Simulation summary

formula & system & functional & remark & log10 of the uptake rate on W(110) over that on SiO2 (150 °C) & log10 of the uptake rate on W(110) over that on SiO2 (250 °C) & log10 of the uptake rate on W(110) over that on SiO2 (350 °C) \\
\hline
bare W(110) versus amorphous SiO2 with 4.1 OH per nm² & initial uptake of isopropoxodimethylaluminium with no inhibitor, precursor at 10 Pa & transition-state theory on optB88-vdW//r²SCAN+rVV10 (no better than guessing on published processes) & r2SCAN+rVV10 missed its lab check on sticking probabilities; first steps on ideal surfaces, not a film's selectivity; one patch of a glass that a learned potential made; the reference surface relaxed to a lower form; the slab has a lower form; this approach missed its lab check on selectivity; uptake on SiO2 may be too high; uptake on W(110) may be too high & 0.0 & 0.0 & 0.0 \\